DFT results

Calculations on the (10-1) facet of Tl2Nb4O11 (C2/c) with HSE06, as a correction to r2SCAN+rVV10 (remark: a learned potential puts a cut that couldn't be used 0.08 J/m² lower) yield an ionisation potential at the HSE06 level of 6.45 eV and an EA (HSE06) of 3.99 eV.
With HSE06, as a correction to r2SCAN+rVV10, we obtain for the (100) facet of TlIn2(OH)F8·H2O (P21/m) (remark: from the mean of two faces 0.6 eV apart; a learned potential puts a cut that couldn't be used 0.10 J/m² lower) an ionisation potential at the HSE06 level of 9.96 eV and a hybrid-functional (HSE06) electron affinity at the most stable facet of 5.81 eV.
With HSE06, as a correction to r2SCAN+rVV10, we obtain for the (001) facet of Mg9Zn2O10(OH)F (P21/m) an ionisation potential at the HSE06 level of 5.45 eV and an EA (HSE06) of 0.23 eV.
With HSE06, as a correction to r2SCAN+rVV10, we obtain for the (110) facet of Cu2HgSiSe3S (Cm) (remark: about 0.4 eV more on a face of like energy; a learned potential puts a cut that couldn't be used 0.11 J/m² lower) an ionisation potential at the HSE06 level of 5.35 eV and a hybrid-functional (HSE06) electron affinity at the most stable facet of 4.24 eV.